DFT results

a cubic CsHgF3(100)/cubic Ge(100) junction was studied in r²SCAN+rVV10, where its work of separation per unit area equals 1.83 J/m^2, its minimum distance across the interface d_min equals 1.77 Å and its dipole potential step across the interface equals -0.129 eV.